DFT results

Sr<sub>2</sub>NiAgAs<sub>4</sub> (space group #38) | r2SCAN | average volume per atom 21.8 Å^3/atom
Hf<sub>2</sub>Zn<sub>3</sub>Al (space group #25) | r2SCAN | average volume per atom 16.7 Å^3/atom
Rb<sub>3</sub>KAu<sub>6</sub>S<sub>5</sub> (space group #157) | r2SCAN+rVV10 | average volume per atom 28.3 Å^3/atom
NaTi5Se8 (space group C2/m) | r2SCAN | average volume per atom 21.4 Å^3/atom
Sc<sub>6</sub>PtSb<sub>2</sub> (space group #189) | r2SCAN | average volume per atom 22.6 Å^3/atom
ScRu<sub>2</sub>Ga (space group #225) | r2SCAN | average volume per atom 14.8 Å^3/atom
Sr3Pd2Au2Ge4 (space group Immm) | r2SCAN | average volume per atom 22.8 Å^3/atom
La<sub>3</sub>ScAs<sub>5</sub> (space group #193) | r2SCAN | average volume per atom 24.1 Å^3/atom
Bi6Cr5Se16 (space group P-1) | r2SCAN | average volume per atom 24.8 Å^3/atom
Na<sub>3</sub>CrH<sub>7</sub> (space group #8) | r2SCAN | average volume per atom 10.2 Å^3/atom
TlCoZrS<sub>3</sub> (space group #11) | r2SCAN | average volume per atom 22.6 Å^3/atom
Sc<sub>2</sub>ZrFe (space group #44) | r2SCAN | average volume per atom 20.0 Å^3/atom